Simulation summary

formula; symmetry; theory; remark; energy of formation [eV/atom]
ordered Ta0.25Nb0.75C; Pm-3m; DFT-PBE; -; -0.6
TaW3Se8; Pmm2; rev-vdW-DF2; -; -0.6
WSiC2; P3m1; DFT-PBEsol; -; 0.3
TaNbV2O10; Pm; LAK; doubtful: it includes the strain energy of another functional's geometry; -2.7